180° domain wall on the (101̄0) plane in wurtzite ZnO, the zigzag inversion boundary IDB*, at +3% biaxial strain across the polar axis; r2SCAN+rVV10 (remark: this method missed its lab check); lattice expansion perpendicular to the wall plane 5 pm
180° domain wall on the (314̄0) plane in wurtzite GaN, an IDB* with a kink every 3½ cells, whose step moves those kinks, at -4% biaxial strain across the polar axis; r2SCAN+rVV10 (remark: this method missed its lab check); lattice expansion perpendicular to the wall plane 5 pm
the 180° domain wall on (21-30) in wurtzite BeO, an IDB* with a kink every 2½ cells, whose step moves those kinks, at -2% biaxial strain across the polar axis; r2SCAN+rVV10 (remark: this method missed its lab check); lattice expansion perpendicular to the wall plane 2 pm